Compound; System; Functional; Remark; Isotropic ¹⁷O hyperfine coupling [MHz]; Principal ¹⁷O hyperfine value (smallest in size) [MHz]; Principal ¹⁷O hyperfine value (middle in size) [MHz]; Principal ¹⁷O hyperfine value (largest in size) [MHz]
amorphous In-Ga-Zn oxide (In:Ga:Zn = 4:2:3); "O atom (neighbours Zn at 1.89 Å (which has 4 O), Zn at 2.00 Å (4 O), In at 2.11 Å (4 O), In at 2.35 Å (6 O); 3.77 Å from the defect) at an O vacancy holding one H (charge 0; as H on metal; the missing O was bonded to 2 In and 1 Zn; nearest metals In at 1.8 Å, Zn at 2.0 Å, In at 2.2 Å, In at 3.5 Å and Ga at 3.5 Å)"; r²SCAN; "not checked against measurements; a learned potential made the glass; it may ionize in a larger cell; this form is never the stable one in HSE06"; -60.8; -49.5; -49.7; -83.4
Ga-Zn-O in the amorphous phase (Ga:Zn at. ratio 2:1); "O atom (neighbours Ga at 1.83 Å (which has 4 O), Ga at 1.86 Å (3 O), Zn at 2.07 Å (4 O); 2.73 Å from the defect) at an O vacancy (charge +1; the missing O was bonded to 3 Ga; nearest metals Ga at 1.6 Å, Ga at 1.9 Å, Ga at 2.2 Å, Zn at 3.4 Å and Ga at 3.5 Å)"; r²SCAN; "not checked against measurements; a learned potential made the glass; this form is never the stable one in HSE06"; -32.8; -21.6; -21.9; -55.1
amorphous indium gallium zinc oxide with an atomic ratio of In:Ga:Zn = 1:3:2; "O atom (neighbours Ga at 1.85 Å (which has 4 O), Zn at 2.07 Å (5 O), In at 2.09 Å (5 O); 2.71 Å from the defect) at an O vacancy (charge +1; the missing O was bonded to 2 In, 1 Ga and 1 Zn; nearest metals In at 2.1 Å, Zn at 2.2 Å, In at 2.4 Å, Ga at 3.0 Å and Zn at 3.1 Å)"; r²SCAN; "not checked against measurements; a learned potential made the glass; this form is never the stable one in HSE06"; -84.0; -76.0; -76.0; -101
amorphous In-Ga-Zn oxide (In:Ga:Zn = 3:1:2); "O atom (neighbours Zn at 2.00 Å (which has 4 O), Zn at 2.05 Å (4 O), In at 2.14 Å (5 O), In at 2.29 Å (4 O); 2.5 Å from the defect) at an O vacancy (charge +1; the missing O was bonded to 3 In and 1 Ga; nearest metals In at 2.0 Å, In at 2.2 Å, In at 2.3 Å, Ga at 2.9 Å and Zn at 3.2 Å)"; r²SCAN; "not checked against measurements; a learned potential made the glass; this form is never the stable one in HSE06"; -81.0; -64.0; -64.0; -115
Ga-Zn-O in the amorphous phase (Ga:Zn at. ratio 1:5); "O atom (neighbours Ga at 1.85 Å (which has 3 O), Ga at 1.88 Å (4 O), Zn at 1.93 Å (4 O); 3.45 Å from the defect) at an O vacancy (charge +1; the missing O was bonded to 1 Ga and 2 Zn; nearest metals Ga at 1.8 Å, Zn at 2.0 Å, Zn at 2.7 Å, Zn at 2.8 Å and Zn at 2.8 Å)"; r²SCAN; "not checked against measurements; a learned potential made the glass; this form is never the stable one in HSE06"; -39.9; -30.5; -30.6; -58.8
In-Ga-O in the amorphous phase (In:Ga at. ratio 1:1); "O atom (neighbours Ga at 2.10 Å (which has 4 O), In at 2.13 Å (6 O), In at 2.28 Å (5 O), In at 2.29 Å (7 O); 3.08 Å from the defect) at an O vacancy (charge +1; the missing O was bonded to 1 In and 2 Ga; nearest metals Ga at 1.7 Å, Ga at 1.7 Å, In at 2.6 Å, In at 3.6 Å and In at 3.9 Å)"; LAK on r2SCAN geometries; "not checked against measurements; a learned potential made the glass; this form is never the stable one in HSE06"; -43.1; -33.4; -33.5; -62.6
amorphous indium gallium zinc oxide with an atomic ratio of In:Ga:Zn = 1:2:1; "O atom (neighbours Ga at 1.81 Å (which has 4 O), Zn at 1.90 Å (3 O), In at 2.04 Å (5 O); 3.02 Å from the defect) at an O vacancy (charge +1; the missing O was bonded to 1 Ga and 3 Zn; nearest metals Zn at 1.8 Å, Zn at 1.8 Å, Zn at 2.1 Å, Ga at 2.7 Å and In at 3.5 Å)"; r²SCAN; "not checked against measurements; a learned potential made the glass; it may ionize in a larger cell; this form is never the stable one in HSE06"; -67.3; -61.5; -61.7; -78.7
a-InGaZnO4 (cooling rate 270 K/ps); "O atom (neighbours Ga at 1.80 Å (which has 3 O), Zn at 1.89 Å (4 O), In at 2.05 Å (6 O); 2.61 Å from the defect) at an O vacancy (charge +1; the missing O was bonded to 2 In and 1 Ga; nearest metals Ga at 1.8 Å, In at 2.0 Å, In at 2.5 Å, Ga at 3.5 Å and In at 3.5 Å)"; HSE06 on r2SCAN geometries; "not checked against measurements; a learned potential made the glass; this form is never the stable one in HSE06"; -59.0; -45.4; -46.5; -85.2
Ga-Zn-O in the amorphous phase (Ga:Zn at. ratio 5:1); "O atom (neighbours Ga at 1.84 Å (which has 4 O), Ga at 1.91 Å (4 O), Zn at 2.15 Å (4 O); 1.6 Å from the defect) at an O vacancy (charge +1; the missing O was bonded to 3 Ga; nearest metals Ga at 1.6 Å, Ga at 2.0 Å, Ga at 2.1 Å, Zn at 3.1 Å and Ga at 3.1 Å)"; HSE06 on r2SCAN geometries; "not checked against measurements; a learned potential made the glass; this form is never the stable one in HSE06"; -52.2; -42.5; -42.9; -71.2
amorphous In-Ga-Zn oxide (In:Ga:Zn = 2:1:2); "O atom (neighbours Ga at 1.85 Å (which has 4 O), Zn at 2.02 Å (4 O), In at 2.23 Å (4 O), In at 2.34 Å (6 O); 2.58 Å from the defect) at an O vacancy (charge +1; the missing O was bonded to 1 In, 1 Ga and 1 Zn; nearest metals In at 2.1 Å, Zn at 2.2 Å, Ga at 2.5 Å, Zn at 3.4 Å and Zn at 3.5 Å)"; r²SCAN; "not checked against measurements; a learned potential made the glass; it may ionize in a larger cell; this form is never the stable one in HSE06"; -50.4; -40.4; -40.5; -70.1
amorphous In-Ga-Zn oxide (In:Ga:Zn = 5:1:6); "O atom (neighbours Ga at 1.94 Å (which has 4 O), Zn at 1.99 Å (4 O), Zn at 2.00 Å (4 O), Zn at 2.10 Å (4 O); 2.54 Å from the defect) at interstitial H (charge 0; as H on metal; nearest metals Ga at 1.8 Å, Zn at 2.6 Å, Zn at 2.7 Å, Ga at 2.7 Å and In at 3.1 Å)"; LAK on r2SCAN geometries; "a learned potential made the glass; this form is never the stable one in HSE06"; -32.2; -21.1; -21.3; -54.3
In-Zn-O in the amorphous phase (In:Zn at. ratio 1:1); "O atom (neighbours Zn at 1.99 Å (which has 4 O), In at 2.22 Å (5 O), In at 2.24 Å (6 O), In at 2.24 Å (6 O); 2.52 Å from the defect) with the most spin in its sphere at interstitial H (charge 0; as H on metal; nearest metals Zn at 1.7 Å, Zn at 1.8 Å, In at 2.4 Å, Zn at 3.2 Å and In at 3.3 Å)"; HSE06 on r2SCAN geometries; "a learned potential made the glass; the structure isn't a minimum in HSE06; this form is never the stable one in HSE06"; -24.9; 4.7; 5.2; -84.6
In-Ga-O in the amorphous phase (In:Ga at. ratio 1:5); "O atom (neighbours Ga at 1.88 Å (which has 3 O), Ga at 1.89 Å (4 O), In at 2.19 Å (5 O); 2.31 Å from the defect) at an O vacancy holding one H (charge 0; as H on metal; the missing O was bonded to 1 In and 3 Ga; nearest metals Ga at 1.9 Å, Ga at 2.1 Å, In at 2.3 Å, Ga at 2.3 Å and In at 3.5 Å)"; LAK on r2SCAN geometries; "not checked against measurements; a learned potential made the glass; it may ionize in a larger cell; this form is never the stable one in HSE06"; -72.6; -64.2; -64.5; -89.0
amorphous indium gallium zinc oxide with an atomic ratio of In:Ga:Zn = 1:1:4; "O atom (neighbours Ga at 1.94 Å (which has 3 O), Zn at 1.98 Å (4 O), Ga at 2.08 Å (5 O), In at 2.22 Å (5 O); 2.76 Å from the defect) at an O vacancy (charge +1; the missing O was bonded to 1 Ga and 3 Zn; nearest metals Ga at 1.7 Å, Zn at 1.7 Å, Zn at 2.2 Å, Zn at 2.6 Å and Zn at 2.9 Å)"; r²SCAN; "not checked against measurements; a learned potential made the glass; this form is never the stable one in HSE06"; -24.5; -15.1; -15.3; -42.9
amorphous indium gallium zinc oxide with an atomic ratio of In:Ga:Zn = 5:1:3; "O atom (neighbours In at 2.12 Å (which has 5 O), In at 2.13 Å (5 O), In at 2.28 Å (5 O), In at 2.45 Å (5 O); 2.85 Å from the defect) at an O vacancy (charge +1; the missing O was bonded to 2 In, 1 Ga and 1 Zn; nearest metals In at 2.1 Å, Zn at 2.3 Å, In at 2.6 Å, In at 3.2 Å and Ga at 3.2 Å)"; LAK on r2SCAN geometries; "not checked against measurements; a learned potential made the glass; it may ionize in a larger cell; this form is never the stable one in HSE06"; -63.9; -57.2; -57.3; -77.1
In-Zn-O in the amorphous phase (In:Zn at. ratio 1:2); "O atom (neighbours Zn at 1.91 Å (which has 4 O), Zn at 1.95 Å (3 O), Zn at 1.97 Å (4 O), Zn at 2.11 Å (4 O); 2.5 Å from the defect) at an O vacancy holding two H (charge +1; as two H on metals; the missing O was bonded to 1 In and 3 Zn; nearest metals Zn at 1.7 Å, In at 1.9 Å, Zn at 2.2 Å, Zn at 2.7 Å and In at 3.2 Å)"; LAK on r2SCAN geometries; "a learned potential made the glass; this form is never the stable one in HSE06"; -26.5; -12.0; -12.4; -55.2
Ga-Zn-O in the amorphous phase (Ga:Zn at. ratio 1:1); "O atom (neighbours Ga at 1.91 Å (which has 4 O), Ga at 1.93 Å (4 O), Zn at 2.07 Å (4 O), Zn at 2.24 Å (4 O); 2.84 Å from the defect) at an O vacancy (charge +1; the missing O was bonded to 1 Ga and 3 Zn; nearest metals Zn at 1.6 Å, Zn at 1.7 Å, Zn at 2.4 Å, Ga at 3.1 Å and Ga at 3.3 Å)"; r²SCAN; "not checked against measurements; a learned potential made the glass; this form is never the stable one in HSE06"; -35.1; -29.0; -29.1; -47.1
amorphous In-Ga-Zn oxide (In:Ga:Zn = 2:3:1); "O atom (neighbours Ga at 1.87 Å (which has 4 O), In at 2.09 Å (4 O), In at 2.14 Å (5 O); 2.57 Å from the defect) at an O vacancy holding one H (charge 0; as H on metal; the missing O was bonded to 2 In, 1 Ga and 1 Zn; nearest metals In at 1.9 Å, In at 2.0 Å, In at 2.6 Å, In at 2.8 Å and Ga at 3.4 Å)"; LAK on r2SCAN geometries; "not checked against measurements; a learned potential made the glass; this form is never the stable one in HSE06"; -64.1; -50.5; -50.9; -90.9
In-Zn-O in the amorphous phase (In:Zn at. ratio 1:5); "O atom (neighbours Zn at 1.94 Å (which has 4 O), Zn at 2.00 Å (4 O), Zn at 2.01 Å (4 O), Zn at 2.04 Å (4 O); 2.44 Å from the defect) at interstitial H (charge 0; as H on metal; nearest metals Zn at 1.7 Å, Zn at 1.8 Å, Zn at 2.9 Å, Zn at 3.2 Å and Zn at 3.2 Å)"; LAK on r2SCAN geometries; "a learned potential made the glass; this form is never the stable one in HSE06"; -57.0; -31.0; -31.0; -107
In-Ga-O in the amorphous phase (In:Ga at. ratio 1:2); "O atom (neighbours Ga at 1.88 Å (which has 4 O), In at 2.11 Å (5 O), In at 2.14 Å (5 O); 2.93 Å from the defect) at an O vacancy (charge +1; the missing O was bonded to 4 In; nearest metals In at 2.2 Å, In at 2.3 Å, In at 2.3 Å, Ga at 3.3 Å and Ga at 3.6 Å)"; r²SCAN; "not checked against measurements; a learned potential made the glass; it may ionize in a larger cell; this form is never the stable one in HSE06"; -94.0; -82.0; -82.0; -119
In2O3 in the amorphous state; "O atom (neighbours In at 2.05 Å (which has 4 O), In at 2.16 Å (6 O), In at 2.16 Å (5 O); 3.52 Å from the defect) at an O vacancy (charge +1; the missing O was bonded to 4 In; nearest metals In at 1.9 Å, In at 2.2 Å, In at 2.3 Å, In at 2.6 Å and In at 3.6 Å)"; HSE06 on r2SCAN geometries; "not checked against measurements; a learned potential made the glass; it may ionize in a larger cell; this form is never the stable one in HSE06"; -16.0; -7.5; -7.6; -32.7
amorphous indium gallium zinc oxide with an atomic ratio of In:Ga:Zn = 1:3:6; "O atom (neighbours Ga at 1.79 Å (which has 3 O), Zn at 1.91 Å (4 O), Zn at 1.94 Å (4 O); 3.23 Å from the defect) at an O vacancy (charge +1; the missing O was bonded to 1 Ga and 2 Zn; nearest metals Ga at 1.6 Å, Zn at 1.7 Å, Zn at 2.6 Å, Ga at 3.0 Å and Zn at 3.7 Å)"; r²SCAN; "not checked against measurements; a learned potential made the glass; this form is never the stable one in HSE06"; -20.2; -6.3; -7.0; -47.2
amorphous Ga-Zn oxide (Ga:Zn = 1:2); "O atom (neighbours Zn at 1.95 Å (which has 4 O), Zn at 1.96 Å (3 O), Zn at 1.97 Å (4 O), Zn at 2.00 Å (4 O); 3.31 Å from the defect) at an O vacancy (charge +1; the missing O was bonded to 4 Zn; nearest metals Zn at 1.7 Å, Zn at 2.1 Å, Zn at 2.1 Å, Zn at 2.6 Å and Zn at 3.2 Å)"; r²SCAN; "not checked against measurements; a learned potential made the glass; this form is never the stable one in HSE06"; -42.3; -35.3; -35.5; -56.0
In-Zn-O in the amorphous phase (In:Zn at. ratio 1:3); "O atom (neighbours Zn at 1.88 Å (which has 4 O), Zn at 2.04 Å (4 O), In at 2.24 Å (6 O), In at 2.25 Å (5 O); 2.37 Å from the defect) at interstitial H (charge 0; as H on metal; nearest metals Zn at 1.8 Å, Zn at 2.0 Å, In at 2.3 Å, In at 3.0 Å and Zn at 3.1 Å)"; HSE06 on r2SCAN geometries; "a learned potential made the glass; the structure isn't a minimum in HSE06; this form is never the stable one in HSE06"; -33.8; -20.4; -20.5; -60.6